crystal & space group & measured & theory & result \\
\hline
Br4 Ca1 Mn1 & No. 43 & - & r2SCAN+U+rVV10 & maximum on-site magnetic moment 4.55 Bohr magnetons; net magnetization 0.00 T; ferromagnetic stabilization energy relative to the lowest competing magnetic order -12 meV per magnetic atom \\
Co2 F1 O4 P1 & No. 2 & - & a test of r2SCAN+U's magnetic order (no splitting calculated) & HSE06 mean altermagnetic band splitting 0.000 eV \\
As2 K5 N9 O4 & No. 1 & - & LDA & net spin moment 0.0 Bohr magnetons per atom \\
Cu1 O4 S1 & No. 62 & ordered moment = 0.8 μB (Cu1 O4 S1 type, for Cu, neutron diffraction) & r2SCAN & maximum on-site magnetic moment 0.71 Bohr magnetons; net magnetization 0.00 T; ferromagnetic stabilization energy relative to the lowest competing magnetic order -15 meV per magnetic atom \\